Computed values

With HSE06-D3(BJ)//r²SCAN+rVV10, we obtain for the etch step (*O)3Si(OH) + HCl(g) → (*O)2SiCl(OH) + *OH (HCl breaking the Si-O back bond) on α-cristobalite SiO2(101) with 4.9 single silanols per nm² (1.63 nm² cell) (remark: r2SCAN+rVV10 missed its lab check on barriers) an activation barrier relative to the adsorbed state of 1.35 eV, an energy of the transition state relative to the isolated reactants of 0.90 eV, an Eb,rev of 0.09 eV and an effective activation energy Ea,eff (largest uphill climb from any state to a later one) of 1.35 eV.
Calculations on the etch step (*Ge)2(*SiH)GeF + HF(g) → (*Ge)2GeF2 + *SiH2 (HF breaking the Ge-Si dimer bond) on Si0.5Ge0.5(100)-(2×1) with one H per dimer atom (1.22 nm² surface cell) with rev-vdW-DF2//r²SCAN+rVV10 (remark: r2SCAN+rVV10 missed its lab check on barriers; one random arrangement of the alloy) yield an activation barrier relative to the adsorbed state of 1.41 eV, an energy of the transition state relative to the isolated reactants of 0.99 eV and an Eb,rev of 1.68 eV.